Simulation summary

scalar-relativistic r²SCAN gives the F + Ne system (two neutral atoms in free space) (lowest electronic state found, unrestricted calculation) a mean-square total spin ⟨S²⟩ at a distance of 0.07 Å of 0.75, a mean-square total spin ⟨S²⟩ at a distance of 0.1 Å of 0.75, a mean-square total spin ⟨S²⟩ at a distance of 0.125 Å of 0.75, a mean-square total spin ⟨S²⟩ at a distance of 0.15 Å of 0.75, a mean-square total spin ⟨S²⟩ at a distance of 0.2 Å of 0.77 and a mean-square total spin ⟨S²⟩ at a distance of 0.25 Å of 0.78.

scalar-relativistic r²SCAN gives the Cl + La system (two neutral atoms in free space) (lowest electronic state found, unrestricted calculation) a mean-square total spin ⟨S²⟩ at a distance of 0.6 Å of 0.00, a mean-square total spin ⟨S²⟩ at a distance of 0.7 Å of 0.00, a mean-square total spin ⟨S²⟩ at a distance of 0.8 Å of 0.47, a mean-square total spin ⟨S²⟩ at a distance of 0.9 Å of 0.00, a mean-square total spin ⟨S²⟩ at a distance of 1 Å of 6.01 and a mean-square total spin ⟨S²⟩ at a distance of 1.1 Å of 6.01.

scalar-relativistic r²SCAN gives the Ar + Ru system (two neutral atoms in free space) (lowest electronic state found, unrestricted calculation) a mean-square total spin ⟨S²⟩ at a distance of 0.25 Å of 2.07, a mean-square total spin ⟨S²⟩ at a distance of 0.3 Å of 6.01, a mean-square total spin ⟨S²⟩ at a distance of 0.35 Å of 2.36, a mean-square total spin ⟨S²⟩ at a distance of 0.4 Å of 2.03, a mean-square total spin ⟨S²⟩ at a distance of 0.45 Å of 0.00 and a mean-square total spin ⟨S²⟩ at a distance of 0.5 Å of 0.00.

scalar-relativistic r²SCAN gives an isolated pair of neutral Cl and Tl atoms (lowest electronic state found, spin-unrestricted) a mean-square total spin ⟨S²⟩ at a distance of 0.7 Å of 0.00, a mean-square total spin ⟨S²⟩ at a distance of 0.8 Å of 0.00, a mean-square total spin ⟨S²⟩ at a distance of 0.9 Å of 0.00, a mean-square total spin ⟨S²⟩ at a distance of 1 Å of 0.00, a mean-square total spin ⟨S²⟩ at a distance of 1.1 Å of 0.00 and a mean-square total spin ⟨S²⟩ at a distance of 1.2 Å of 0.00.

scalar-relativistic r²SCAN predicts that the B + Ne system (two neutral atoms in free space) (lowest electronic state found, unrestricted calculation) has a mean-square total spin ⟨S²⟩ at a distance of 2 Å of 0.76, a mean-square total spin ⟨S²⟩ at a distance of 2.2 Å of 0.76, a mean-square total spin ⟨S²⟩ at a distance of 2.4 Å of 0.76 and a mean-square total spin ⟨S²⟩ at a distance of 2.6 Å of 0.76.

scalar-relativistic r²SCAN gives the H + Co system (two neutral atoms in free space) (lowest electronic state found, unrestricted calculation) a mean-square total spin ⟨S²⟩ at a distance of 0.6 Å of 2.01, a mean-square total spin ⟨S²⟩ at a distance of 0.7 Å of 2.01, a mean-square total spin ⟨S²⟩ at a distance of 0.8 Å of 2.01, a mean-square total spin ⟨S²⟩ at a distance of 0.9 Å of 2.01, a mean-square total spin ⟨S²⟩ at a distance of 1 Å of 2.01 and a mean-square total spin ⟨S²⟩ at a distance of 1.1 Å of 2.01.

scalar-relativistic r²SCAN gives the Nb + I system (two neutral atoms in free space) (lowest electronic state found, unrestricted calculation) a mean-square total spin ⟨S²⟩ at a distance of 1.4 Å of 2.01, a mean-square total spin ⟨S²⟩ at a distance of 1.5 Å of 1.01, a mean-square total spin ⟨S²⟩ at a distance of 1.6 Å of 1.01, a mean-square total spin ⟨S²⟩ at a distance of 1.8 Å of 6.02, a mean-square total spin ⟨S²⟩ at a distance of 2 Å of 6.02 and a mean-square total spin ⟨S²⟩ at a distance of 2.2 Å of 6.02.

scalar-relativistic r²SCAN gives the Rb + Te system (two neutral atoms in free space) (lowest electronic state found, unrestricted calculation) a mean-square total spin ⟨S²⟩ at a distance of 0.3 Å of 3.77, a mean-square total spin ⟨S²⟩ at a distance of 0.35 Å of 3.76, a mean-square total spin ⟨S²⟩ at a distance of 0.4 Å of 0.75, a mean-square total spin ⟨S²⟩ at a distance of 0.45 Å of 3.76, a mean-square total spin ⟨S²⟩ at a distance of 0.5 Å of 15.75 and a mean-square total spin ⟨S²⟩ at a distance of 0.6 Å of 3.77.

scalar-relativistic r²SCAN gives the Ga + Hf system (two neutral atoms in free space) (lowest electronic state found, unrestricted calculation) a mean-square total spin ⟨S²⟩ at a distance of 1.4 Å of 0.78, a mean-square total spin ⟨S²⟩ at a distance of 1.5 Å of 0.78, a mean-square total spin ⟨S²⟩ at a distance of 1.6 Å of 0.79, a mean-square total spin ⟨S²⟩ at a distance of 1.8 Å of 0.81, a mean-square total spin ⟨S²⟩ at a distance of 2 Å of 1.25 and a mean-square total spin ⟨S²⟩ at a distance of 2.2 Å of 1.11.

scalar-relativistic r²SCAN gives the N + V system (two neutral atoms in free space) (lowest electronic state found, unrestricted calculation) a mean-square total spin ⟨S²⟩ at a distance of 0.8 Å of 2.00, a mean-square total spin ⟨S²⟩ at a distance of 0.9 Å of 2.00, a mean-square total spin ⟨S²⟩ at a distance of 1 Å of 2.00, a mean-square total spin ⟨S²⟩ at a distance of 1.1 Å of 2.00, a mean-square total spin ⟨S²⟩ at a distance of 1.2 Å of 2.01 and a mean-square total spin ⟨S²⟩ at a distance of 1.3 Å of 2.01.

scalar-relativistic r²SCAN gives the V + Hf system (two neutral atoms in free space) (lowest electronic state found, unrestricted calculation) a mean-square total spin ⟨S²⟩ at a distance of 1.3 Å of 0.75, a mean-square total spin ⟨S²⟩ at a distance of 1.4 Å of 0.75, a mean-square total spin ⟨S²⟩ at a distance of 1.5 Å of 1.76, a mean-square total spin ⟨S²⟩ at a distance of 1.6 Å of 3.76, a mean-square total spin ⟨S²⟩ at a distance of 1.8 Å of 3.78 and a mean-square total spin ⟨S²⟩ at a distance of 2 Å of 3.95.

scalar-relativistic r²SCAN gives the Ar + Cs system (two neutral atoms in free space) (lowest electronic state found, unrestricted calculation) a mean-square total spin ⟨S²⟩ at a distance of 0.6 Å of 0.76, a mean-square total spin ⟨S²⟩ at a distance of 0.7 Å of 0.75, a mean-square total spin ⟨S²⟩ at a distance of 0.8 Å of 0.76, a mean-square total spin ⟨S²⟩ at a distance of 0.9 Å of 0.75, a mean-square total spin ⟨S²⟩ at a distance of 1 Å of 0.75 and a mean-square total spin ⟨S²⟩ at a distance of 1.1 Å of 3.76.

scalar-relativistic r²SCAN predicts that the Mo + Tc system (two neutral atoms in free space) (lowest electronic state found, unrestricted calculation) has a mean-square total spin ⟨S²⟩ at a distance of 1.3 Å of 0.76, a mean-square total spin ⟨S²⟩ at a distance of 1.4 Å of 0.76, a mean-square total spin ⟨S²⟩ at a distance of 1.5 Å of 0.77, a mean-square total spin ⟨S²⟩ at a distance of 1.6 Å of 0.93, a mean-square total spin ⟨S²⟩ at a distance of 1.8 Å of 1.17 and a mean-square total spin ⟨S²⟩ at a distance of 2 Å of 1.97.

scalar-relativistic r²SCAN gives the K + Mn system (two neutral atoms in free space) (lowest electronic state found, unrestricted calculation) a mean-square total spin ⟨S²⟩ at a distance of 1.8 Å of 6.14, a mean-square total spin ⟨S²⟩ at a distance of 2 Å of 6.23, a mean-square total spin ⟨S²⟩ at a distance of 2.2 Å of 6.32, a mean-square total spin ⟨S²⟩ at a distance of 2.4 Å of 6.42, a mean-square total spin ⟨S²⟩ at a distance of 2.6 Å of 6.51 and a mean-square total spin ⟨S²⟩ at a distance of 2.8 Å of 6.59.

scalar-relativistic r²SCAN gives an isolated pair of neutral F and Ba atoms (lowest electronic state found, spin-unrestricted) a mean-square total spin ⟨S²⟩ at a distance of 0.5 Å of 3.77, a mean-square total spin ⟨S²⟩ at a distance of 0.6 Å of 0.76, a mean-square total spin ⟨S²⟩ at a distance of 0.7 Å of 0.75, a mean-square total spin ⟨S²⟩ at a distance of 0.8 Å of 0.76, a mean-square total spin ⟨S²⟩ at a distance of 0.9 Å of 0.75 and a mean-square total spin ⟨S²⟩ at a distance of 1 Å of 0.75.

scalar-relativistic r²SCAN predicts that the Cl + Fe system (two neutral atoms in free space) (lowest electronic state found, unrestricted calculation) has a mean-square total spin ⟨S²⟩ at a distance of 1.1 Å of 3.76, a mean-square total spin ⟨S²⟩ at a distance of 1.2 Å of 3.76, a mean-square total spin ⟨S²⟩ at a distance of 1.3 Å of 3.77, a mean-square total spin ⟨S²⟩ at a distance of 1.4 Å of 3.77, a mean-square total spin ⟨S²⟩ at a distance of 1.5 Å of 3.76 and a mean-square total spin ⟨S²⟩ at a distance of 1.6 Å of 3.77.

scalar-relativistic r²SCAN predicts that the Sr + Cs system (two neutral atoms in free space) (lowest electronic state found, unrestricted calculation) has a mean-square total spin ⟨S²⟩ at a distance of 0.35 Å of 3.76, a mean-square total spin ⟨S²⟩ at a distance of 0.4 Å of 0.76, a mean-square total spin ⟨S²⟩ at a distance of 0.45 Å of 0.76, a mean-square total spin ⟨S²⟩ at a distance of 0.5 Å of 3.76, a mean-square total spin ⟨S²⟩ at a distance of 0.6 Å of 0.94 and a mean-square total spin ⟨S²⟩ at a distance of 0.7 Å of 0.76.

scalar-relativistic r²SCAN predicts that the S + Cl system (two neutral atoms in free space) (lowest electronic state found, unrestricted calculation) has a mean-square total spin ⟨S²⟩ at a distance of 0.15 Å of 0.76, a mean-square total spin ⟨S²⟩ at a distance of 0.2 Å of 0.75, a mean-square total spin ⟨S²⟩ at a distance of 0.25 Å of 0.75, a mean-square total spin ⟨S²⟩ at a distance of 0.3 Å of 0.75, a mean-square total spin ⟨S²⟩ at a distance of 0.35 Å of 0.75 and a mean-square total spin ⟨S²⟩ at a distance of 0.4 Å of 0.75.

scalar-relativistic r²SCAN predicts that an isolated pair of neutral Cl and Ba atoms (lowest electronic state found, spin-unrestricted) has a mean-square total spin ⟨S²⟩ at a distance of 2 Å of 0.75 and a mean-square total spin ⟨S²⟩ at a distance of 2.2 Å of 0.75.

scalar-relativistic r²SCAN predicts that an isolated pair of neutral Ar and Ba atoms (lowest electronic state found, spin-unrestricted) has a mean-square total spin ⟨S²⟩ at a distance of 1.2 Å of 6.01, a mean-square total spin ⟨S²⟩ at a distance of 1.3 Å of 1.00, a mean-square total spin ⟨S²⟩ at a distance of 1.4 Å of 2.00, a mean-square total spin ⟨S²⟩ at a distance of 1.5 Å of 2.00, a mean-square total spin ⟨S²⟩ at a distance of 1.6 Å of 0.00 and a mean-square total spin ⟨S²⟩ at a distance of 1.8 Å of 0.00.

scalar-relativistic r²SCAN predicts that the K + Xe system (two neutral atoms in free space) (lowest electronic state found, unrestricted calculation) has a mean-square total spin ⟨S²⟩ at a distance of 3.25 Å of 0.75, a mean-square total spin ⟨S²⟩ at a distance of 3.5 Å of 0.75 and a mean-square total spin ⟨S²⟩ at a distance of 3.75 Å of 0.75.

scalar-relativistic r²SCAN gives the Be + Na system (two neutral atoms in free space) (lowest electronic state found, unrestricted calculation) a mean-square total spin ⟨S²⟩ at a distance of 0.6 Å of 0.75, a mean-square total spin ⟨S²⟩ at a distance of 0.7 Å of 0.76, a mean-square total spin ⟨S²⟩ at a distance of 0.8 Å of 0.76, a mean-square total spin ⟨S²⟩ at a distance of 0.9 Å of 0.77, a mean-square total spin ⟨S²⟩ at a distance of 1 Å of 0.77 and a mean-square total spin ⟨S²⟩ at a distance of 1.1 Å of 0.77.

scalar-relativistic r²SCAN gives the Mo + Ag system (two neutral atoms in free space) (lowest electronic state found, unrestricted calculation) a mean-square total spin ⟨S²⟩ at a distance of 0.7 Å of 3.79, a mean-square total spin ⟨S²⟩ at a distance of 0.8 Å of 8.76, a mean-square total spin ⟨S²⟩ at a distance of 0.9 Å of 3.79, a mean-square total spin ⟨S²⟩ at a distance of 1 Å of 3.78, a mean-square total spin ⟨S²⟩ at a distance of 1.1 Å of 3.77 and a mean-square total spin ⟨S²⟩ at a distance of 1.2 Å of 3.77.

scalar-relativistic r²SCAN predicts that an isolated pair of neutral Sr and Pd atoms (lowest electronic state found, spin-unrestricted) has a mean-square total spin ⟨S²⟩ at a distance of 2.2 Å of 0.00.

scalar-relativistic r²SCAN gives the In + Os system (two neutral atoms in free space) (lowest electronic state found, unrestricted calculation) a mean-square total spin ⟨S²⟩ at a distance of 0.4 Å of 3.76, a mean-square total spin ⟨S²⟩ at a distance of 0.45 Å of 1.76, a mean-square total spin ⟨S²⟩ at a distance of 0.5 Å of 3.76, a mean-square total spin ⟨S²⟩ at a distance of 0.6 Å of 0.75, a mean-square total spin ⟨S²⟩ at a distance of 0.7 Å of 0.75 and a mean-square total spin ⟨S²⟩ at a distance of 0.8 Å of 0.75.

scalar-relativistic r²SCAN gives the Cd + Tl system (two neutral atoms in free space) (lowest electronic state found, unrestricted calculation) a mean-square total spin ⟨S²⟩ at a distance of 2.6 Å of 0.76 and a mean-square total spin ⟨S²⟩ at a distance of 2.8 Å of 0.76.

scalar-relativistic r²SCAN gives the K + Sn system (two neutral atoms in free space) (lowest electronic state found, unrestricted calculation) a mean-square total spin ⟨S²⟩ at a distance of 0.6 Å of 3.76, a mean-square total spin ⟨S²⟩ at a distance of 0.7 Å of 3.76, a mean-square total spin ⟨S²⟩ at a distance of 0.8 Å of 3.76, a mean-square total spin ⟨S²⟩ at a distance of 0.9 Å of 3.76, a mean-square total spin ⟨S²⟩ at a distance of 1 Å of 0.76 and a mean-square total spin ⟨S²⟩ at a distance of 1.1 Å of 0.76.

scalar-relativistic r²SCAN predicts that the Cd + Hg system (two neutral atoms in free space) (lowest electronic state found, unrestricted calculation) has a mean-square total spin ⟨S²⟩ at a distance of 0.9 Å of 2.01, a mean-square total spin ⟨S²⟩ at a distance of 1 Å of 2.01, a mean-square total spin ⟨S²⟩ at a distance of 1.1 Å of 2.02, a mean-square total spin ⟨S²⟩ at a distance of 1.2 Å of 2.01, a mean-square total spin ⟨S²⟩ at a distance of 1.3 Å of 2.02 and a mean-square total spin ⟨S²⟩ at a distance of 1.4 Å of 2.01.

scalar-relativistic r²SCAN gives the Ne + Sn system (two neutral atoms in free space) (lowest electronic state found, unrestricted calculation) a mean-square total spin ⟨S²⟩ at a distance of 1.1 Å of 2.01, a mean-square total spin ⟨S²⟩ at a distance of 1.2 Å of 2.01, a mean-square total spin ⟨S²⟩ at a distance of 1.3 Å of 2.01, a mean-square total spin ⟨S²⟩ at a distance of 1.4 Å of 2.01, a mean-square total spin ⟨S²⟩ at a distance of 1.5 Å of 2.01 and a mean-square total spin ⟨S²⟩ at a distance of 1.6 Å of 2.01.

scalar-relativistic r²SCAN predicts that the Ar + W system (two neutral atoms in free space) (lowest electronic state found, unrestricted calculation) has a mean-square total spin ⟨S²⟩ at a distance of 1.3 Å of 6.02, a mean-square total spin ⟨S²⟩ at a distance of 1.4 Å of 6.03, a mean-square total spin ⟨S²⟩ at a distance of 1.5 Å of 6.03, a mean-square total spin ⟨S²⟩ at a distance of 1.6 Å of 6.03, a mean-square total spin ⟨S²⟩ at a distance of 1.8 Å of 6.04 and a mean-square total spin ⟨S²⟩ at a distance of 2 Å of 6.04.

scalar-relativistic r²SCAN gives an isolated pair of neutral He and Ar atoms (lowest electronic state found, spin-unrestricted) a mean-square total spin ⟨S²⟩ at a distance of 0.05 Å of 0.00, a mean-square total spin ⟨S²⟩ at a distance of 0.07 Å of 0.35, a mean-square total spin ⟨S²⟩ at a distance of 0.1 Å of 0.61, a mean-square total spin ⟨S²⟩ at a distance of 0.125 Å of 0.78, a mean-square total spin ⟨S²⟩ at a distance of 0.15 Å of 2.00 and a mean-square total spin ⟨S²⟩ at a distance of 0.2 Å of 2.00.

scalar-relativistic r²SCAN gives the Mn + As system (two neutral atoms in free space) (lowest electronic state found, unrestricted calculation) a mean-square total spin ⟨S²⟩ at a distance of 0.25 Å of 2.01, a mean-square total spin ⟨S²⟩ at a distance of 0.3 Å of 2.00, a mean-square total spin ⟨S²⟩ at a distance of 0.35 Å of 0.00, a mean-square total spin ⟨S²⟩ at a distance of 0.4 Å of 0.00, a mean-square total spin ⟨S²⟩ at a distance of 0.45 Å of 0.00 and a mean-square total spin ⟨S²⟩ at a distance of 0.5 Å of 0.00.